r2SCAN+D3(BJ) predicts that an AlGa₂As₃(11-20) slab (P3m1, No. 156) (thickness t = 6.0 Å) has an ionization potential of 5.38 eV.
r2SCAN predicts that a hexagonal-diamond Ge(0001) slab (hydrogen-terminated film, 9.9 Å thick) has an ionization potential of 4.41 eV.